We ran LDA on Al3FeZr2 (space group R-3m) (tetrahedral magnetic structure) and found that its net moment is 0.00 μB/atom. When CrBaS2 (space group P4/nmm) (+3% (001) biaxial strain, out-of-plane dimension fixed) is calculated with PBEsol+DMFT, the largest lasting moment of a d shell in the paramagnet is 3.815 μB and the largest instantaneous moment of a d shell is 3.956 μB. When ZnOsMnMo (space group F-43m) is calculated with MACE-MPA-0 (machine-learned potential), the lowest optical phonon at the zone centre (negative if imaginary) is 128.9 cm⁻¹. We ran r2SCAN on Ga3AgAsPSe2 (space group P1) and found that its hole mass (harmonic mean over directions) is 0.226 m_e and its energy relative to the Pmm2 order is -1.195 meV/atom. We ran LDA on Al4NiCo3 (space group P3m1) and found that its density of states within about 0.2 eV of the Fermi level is 0.948 states/eV per atom, its spin polarisation near the Fermi level is -39.61 % and its largest spin moment on one atom is 1.290 μB. We ran r2SCAN on Ti4NO (space group I41md) and found that its volume is 12.3 Å³/atom. We ran PBEsol on Re5Ga (space group Cmmm) and found that its volume is 14.5 Å³/atom. We ran rVV10 on Pt2TiS3Se3 (space group P3m1) and found that its elastic constant C33 is 35.48 GPa, its elastic constant C44 is 20.06 GPa and its Poisson's ratio (Hill average) is 0.244.